At the ωB97M-V//r2SCAN+rVV10 level, tricarbonyl(1,3-cyclohexadiene)ruthenium adsorbed on hydroxylated ZrO2(-111) in the monoclinic phase, with 4.5 bridging OH/nm² (1.33 nm² supercell) (remark: not checked against measurements) shows a molecular adsorption energy, E(surface + molecule) − E(surface) − E(molecule) of -0.91 eV.

According to ωB97M-V//r2SCAN+rVV10, the reaction [CH3O3S]* + Ru(EtCp)2 → EtCp* + [CH3O3S]Ru(EtCp) (Ru(EtCp)2 = bis(ethylcyclopentadienyl)ruthenium) at a full inhibitor layer of methanesulfonic acid (bound by MeSO3H + OH* → CH3SO3* + H2O; 3.4 per nm²), less one molecule per cell, on a-SiO2 with a surface OH coverage of 4.1 per nm² (1.45 nm² supercell) (remark: not checked against measurements; one patch of a glass that a learned potential made; the slab has a lower form) has a final-state energy with products adsorbed, relative to reactants at infinite separation of 2.09 eV and a reaction energy from the separated reactants to the separated products of 2.80 eV.

At the HSE06 ΔSCF on r2SCAN geometries level, interstitial O next to interstitial O in diamond cubic Si in Fd-3m (charge 0, atom: Si with 2 O at 1.62 Å and 2 Si at 2.30 Å, 1.6 Å from the defect) (remark: such values missed their lab check; one k-point can split like atoms by about 0.3 eV; the frozen core may make Si's shifts 10 to 20% too large; r2SCAN's shift here is over 25% off that measured for like bonds) shows a ΔE_B(Si 2p) relative to the perfect crystal of 1.05 eV.

At the r2SCAN+rVV10 level, SOCl2 adsorbed on hydroxylated monoclinic HfO2(-111), with 2.3 terminal OH and 2.3 bridging OH per nm² (coverage 0.76 per nm², reacted: split into SOCl (on Hf and O) and Cl (on Hf), 1 S-Cl bond opened) (remark: not checked against measurements; other products may be lower) shows a reactive adsorption energy from the gas (negative if exothermic) of -2.65 eV.

At the r2SCAN+rVV10 level, the reaction H(g) → H(surface) on initially bare Pt(111), after adsorbing 1.2 H per nm² (0.80 nm² cell) (remark: this method missed its lab check; r2SCAN+rVV10's magnetism here may be an artefact) shows a cumulative average reaction energy up to this coverage, starting from zero of -2.93 eV.

At the harmonic transition-state theory on rev-vdW-DF2 level, the reaction Mo(N(CH3)2)4* → Mo(CH3NCH2)(N(CH3)2)3* + H* on Mo(110) precovered with 11.4 H per nm² (surface cell area 1.75 nm²) (remark: this method missed its lab check on clean surfaces' barriers; may be too fast, as any rise to the separated fragments isn't counted) shows a decadic logarithm of the forward rate coefficient in s⁻¹ at 200 °C of 7.6, a decadic logarithm of the forward rate coefficient in s⁻¹ at 300 °C of 8.3, a decadic logarithm of the forward rate coefficient in s⁻¹ at 400 °C of 8.9 and a common logarithm of the reaction probability per surface collision from the gas phase at 300 °C, layer blocking not included of 0.0.

At the ωB97M-V//ωB97X-D3(BJ) level, the gas-phase reaction TiCl4 + CH3OH → Ti(CH3O)Cl3 + HCl shows a transmission coefficient κ (Eckart tunneling, highest TS, 100 °C) of 1.6, a transmission coefficient κ (Eckart tunneling, highest TS, 200 °C) of 1.3, a transmission coefficient κ (Eckart tunneling, highest TS, 300 °C) of 1.2 and a transmission coefficient κ (Eckart tunneling, highest TS, 400 °C) of 1.2.

According to RPBE + harmonic transition-state theory on rescaled rev-vdW-DF2 geometries and vibrations, inward diffusion of O at the Si-terminated C54-TiSi2(111) surface (axes a < b < c, 1.5 O atoms/nm², from its most stable site up to 2.15 Å deep to that 2.15 to 4.3 Å deep) (remark: not checked against measurements; the clean surface is partly reconstructed) has a lg(k/s⁻¹) at 200 °C of 7.1, a lg(k/s⁻¹) at 300 °C of 8.2 and a lg(k/s⁻¹) at 400 °C of 8.9.

According to r2SCAN meta-GGA, an O atom (bonded to 2 Ga and 1 Zn at 1.79 to 1.94 Å) in amorphous mixed oxide of indium, gallium and zinc in the atomic proportions 1:1:2 (pristine, quenched model 6) (remark: such values missed their lab check; a learned potential made the glass) has a ¹⁷O quadrupole coupling constant (C_Q) of 5.39 MHz and a η_Q of 0.27.

According to r2SCAN on r2SCAN+rVV10 geometries, reacted F2 (split into 2 × F (on Si)) on a-Si3N4 with 4.3 NH2/nm² and 4.3 NH/nm² (coverage = 0.86/nm2) (remark: one small patch, and a learned potential made the glass; the surface is metastable, as it has a lower form; other products may be lower) has a ΔE_vac (adsorbate-covered minus adsorbate-free surface) of 0.45 eV.

According to ωB97X-D3(BJ), ligand exchange between MoCl4 and SiH3N(CH3)2 to give Mo(N(CH3)2)Cl3 and SiH3Cl in the gas phase has a Δ_rS(298 K, 1 bar) of 2.4 J/(mol K) and a ZPE contribution to the enthalpy of reaction of -0.8 kJ mol⁻¹.

At the r2SCAN+rVV10 level, the reaction [C4H12NSi]* + Mo(PhEt)2 → [C4H12NSi]Mo(PhEt)* + PhEt (Mo(PhEt)2 = bis(ethylbenzene)molybdenum) at a full inhibitor layer of bis(dimethylamino)dimethylsilane (bound by SiMe2(NMe2)2 + H* → SiC4H12N* + C2H7N; 1.8 per nm²), less one molecule per cell, on a-Al2O3 with a surface OH coverage of 7.2 per nm² (1.11 nm² supercell) (remark: not checked against measurements; from a constrained structure, not a true saddle; one patch of a glass that a learned potential made; the slab has a lower form) shows an E_TS − E(separated reactants) of 1.78 eV.

At the harmonic transition-state theory on RPBE//rev-vdW-DF2 level, the surface reaction Ti(N(CH3)2)2Cl2(ads) + AlCl2(ads) → Ti(N(CH3)2)2Cl(ads) + AlCl3(ads) on aluminum-terminated γ-TiAl(110) shows a log10 of the forward reaction rate per site in s⁻¹ at unit coverages and 200 °C of 6.6, a log10 of the forward reaction rate per site in s⁻¹ at unit coverages and 300 °C of 7.6, a log10 of the forward reaction rate per site in s⁻¹ at unit coverages and 400 °C of 8.3 and a log10 of the reverse rate constant in s⁻¹ at 300 °C, per site at unit coverages of 4.9.

At the RPBE + harmonic transition-state theory on rescaled rev-vdW-DF2 geometries and vibrations level, H migration toward the Al/Rh-terminated (110) face of RhAl from just beneath it (the most weakly bound atom of an adsorbed layer of 10.6 H atoms/nm² (8 per cell), with the others left on the surface, from its most stable site up to 2.15 Å deep to that on the surface, no tunneling) (remark: not checked against measurements; rough, as the saddle is mainly a motion of other atoms) shows a lg(k/s⁻¹) at 200 °C of 13.0, a lg(k/s⁻¹) at 300 °C of 13.1 and a lg(k/s⁻¹) at 400 °C of 13.1.

At the r2SCAN+rVV10 level, one Sr atom on free-standing pristine monolayer 1T-HfSe2 (where it lands) shows a Sr Bader charge of 1.54 e and a nearest-neighbour Sr–Se distance of 2.84 Å.

At the HSE06 (partly with r2SCAN force constants) + T-matrix and Boltzmann transport level, magnesium in an interstitial position (Mg_i) in cubic boron arsenide (1×10²⁰ cm⁻³ of defects in the +2 charge state, neglecting phonon-carrier scattering) (remark: the same calculation in r2SCAN missed its lab check on dopants that give free carriers; from a small supercell, whose images affect the defect strongly) shows an average inverse relaxation time for phonon-defect scattering at 1.5 THz (force-constant change ΔK only) of 0.091 ns⁻¹, an average inverse relaxation time for phonon-defect scattering at 2 THz (force-constant change ΔK only) of 0.31 ns⁻¹, an average inverse relaxation time for phonon-defect scattering at 3 THz (force-constant change ΔK only) of 2.0 ns⁻¹, an average inverse relaxation time for phonon-defect scattering at 4 THz (force-constant change ΔK only) of 12 ns⁻¹, an average inverse relaxation time for phonon-defect scattering at 6 THz (force-constant change ΔK only) of 85 ns⁻¹ and an average inverse relaxation time for phonon-defect scattering at 8 THz (force-constant change ΔK only) of 89 ns⁻¹.

According to HSE06//r2SCAN+rVV10, the fluorinated (0001) face of wurtzite-structure ZnO bearing 5.6 fluorine bridges per square nanometer, plus 2 fluorine atoms in place of each of 5.5 oxygen atoms per square nanometer (1.08 nm² surface cell) (remark: the polar slab has an unscreened field) has an E_HOMO of the slab's top half (vs. vacuum level) of -8.81 eV and a LUMO level of the upper half of the slab relative to vacuum of -4.56 eV.

According to r2SCAN meta-GGA, La on Ga's site in ZnInGaO4 in R3m has an unpaired-spin count for q = +1 of 1 and an unpaired-spin count for q = 0 of 0.0.

At the r2SCAN meta-GGA level, As on Si's site at the single Shockley stacking fault (4,2) on (0001) in SiC in P63mc (6H polytype, Zhdanov numbers counted towards the Si face, charge +1) (remark: not checked against measurements) shows a dopant segregation energy at the site closest to the fault plane, taken from the side of the polar fault with the lower dopant energy, negative values meaning segregation is favored of 0.050 eV and a dopant segregation energy at the most favorable site near the fault, taken from the side of the polar fault with the lower dopant energy, negative values meaning segregation is favored of 0.003 eV.

According to RPBE, AlAs in F-43m (in shear on (111) along [11-2], other stresses relaxed) has a true shear stress at a shear strain of 21% of 4.61 GPa, a true shear stress at a shear strain of 24.5% of 5.00 GPa, a true shear stress at a shear strain of 28% of 5.31 GPa, a true shear stress at a shear strain of 31.5% of 5.52 GPa, a true shear stress at a shear strain of 35% of 5.59 GPa and a true shear stress at a shear strain of 38.5% of 5.59 GPa.

According to PBEsol + Landauer transport, C at the Σ5 (210)[001] symmetric tilt grain boundary in fcc Cu (interstitial impurity, 1.17 impurity atoms per nm²) (remark: the same calculation in r2SCAN missed its lab check on pure metals' clean boundaries) has a ΔRA relative to the clean boundary of 0.079 fΩ m², an ASR (area-specific resistance) of 0.219 fΩ m², an average electron reflection coefficient of 20.3 % and a Landauer conductance per unit area of 0.9247 ×10¹⁵ S/m².

At the r2SCAN on HSE06 geometries level, a complex of hydrogen in an interstitial position and hydrogen in an interstitial position (H_i–H_i) in aluminum nitride (charge -1, spin 1/2, about C3v symmetry, nucleus: N with 4 Al at 1.84 to 1.92 Å, 2.14 Å from the atom with the most spin, mean of 3 alike) (remark: this charge is never the stable one) shows a C_Q(¹⁴N) of -0.52 MHz and a spin-up minus spin-down electron count in the atom's Voronoi cell of 0.089 electrons.

At the ωB97M-V/SMD//B3LYP-D4 with 12 explicit outer waters level, the [Ga(C7H6N2)(H2O)5]3+ cation in aqueous media (octahedral, singlet, ligand bound by 1 ring N, protonated at ring N; ligand, in any protonation state: benzimidazole) shows a sum of IAO charges on the outer-shell water molecules of 0.88 e.

According to DFT (PBEsol), Nb3B3C in #63 (relaxed using the r2SCAN functional, c the shortest axis and b the longest) has a ρλ along the a axis at constant λ of 12.6 ×10⁻¹⁶ Ω m², a resistivity–mean free path product for transport along b, constant-λ approximation of 38.0 ×10⁻¹⁶ Ω m², a (ρ₀λ)_c, constant mean free path of 13.4 ×10⁻¹⁶ Ω m² and a resistivity × mean free path (constant MFP, based on direction-averaged conductivity) of 16.6 ×10⁻¹⁶ Ω m².